DFT results

Crystal & Symmetry & Functional & Result \\
\hline
SrYSn6 & P4/mmm & r²SCAN & electrons per atom (filled shells, Y 4d) 2.2; band centre from the Fermi level (filled shells, Y 4d) -2.84 eV; electrons per atom (filled shells, Sn 5s) 1.6; band centre from the Fermi level (filled shells, Sn 5s) -7.06 eV; electrons per atom (filled shells, Sn 5p) 2.6; band centre from the Fermi level (filled shells, Sn 5p) -2.96 eV \\
RbBeI$_{3}$ & C2/m & r²SCAN+rVV10 & electrons per atom (filled shells, Rb 4p) 6.0; band centre from the valence band top (filled shells, Rb 4p) -10.10 eV; electrons per atom (filled shells, I 5p) 5.3; band centre from the valence band top (filled shells, I 5p) -1.38 eV \\